First-principles data

Task: estimate the HSE06 result for KTlCdSnTe4 (I222).
Answer: ΔHf -0.58 eV/atom

Task: estimate the r2SCAN result for ordered CdS₀.₄Se₀.₆ (I-4m2).
Answer: atomic volume 27.4 Å3/atom